Simulation summary

According to PBEsol, Mn4RuGe (space group No. 65) (remark: doubtful) has a formation energy of 0.0 eV per atom.
At the MACE-MPA-0 (machine-learned potential) level, Ag2CdTiSSe3 (space group No. 38) shows a lowest Γ-point phonon frequency excluding acoustic modes (imaginary reported as negative) of 17.55 1/cm.
At the r2SCAN+D3(BJ) level, CuS2C2O6F6 (space group No. 2) shows a net magnetic moment μ of 0.1 Bohr magnetons per atom.
According to r2SCAN, NiIr5 (space group No. 65) (biaxial ε_∥ = -1%, (001) plane) has a cell parameter a of 3.777 angstrom, a b-axis lattice constant of 11.33 angstrom, a cell parameter along the c axis of 3.826 angstrom, a density of 20.68 g/cm3, a nearest-neighbor distance averaged over all atoms of 2.652 angstrom and a shortest bond length from Ir to its first coordination sphere of 2.640 angstrom.
According to rVV10, Hf3Fe4Ga (space group R-3m) has a lowest Γ-point phonon frequency excluding acoustic modes (imaginary reported as negative) of 105.6 1/cm.
At the HSE06 level, PbLaAgSe3 (space group No. 11) shows an absorption edge at α = 10 μm⁻¹ of 2.817 eV, a power reflection coefficient at 589 nm of 29.48 %, a RI at 589 nm of 3.376, an imaginary part of the refractive index at 589 nm of 0.033, a RI at 193 nm of 1.649 and an imaginary part of the refractive index at 193 nm of 1.974.
At the r2SCAN level, Fe4CoNi2 (space group No. 42) (biaxial ε_∥ = +3%, (001) plane) shows a cell volume per atom of 12 Å³/atom.
At the r2SCAN level, n = 2 Ruddlesden–Popper Sr3Ti2O7 (+1.5% (100) biaxial strain, out-of-plane dimension fixed) shows an energy relative to the unstrained structure of 5.948 meV per atom and an average in-plane stress (σ_xx + σ_yy)/2 (tensile > 0) of 5.062 GPa.
At the r2SCAN level, Sc2Al3SiGe (space group No. 2) (P-1 ordering, 0% unlike pairs) shows a formation energy of -0.5 eV per atom.
According to HSE12s, Cd2Be3S5 (space group No. 119) has a calculated smallest valence-to-conduction band gap at the same k-point of 3.568 eV.
At the r2SCAN level, CaB2O3F2 (space group No. 157) (remark: doubtful) shows an electron effective mass m* of 2.77 mₑ.
According to PBEsol, SrIr2Si2 (space group No. 139) has a cell volume per atom of 17 Å³/atom.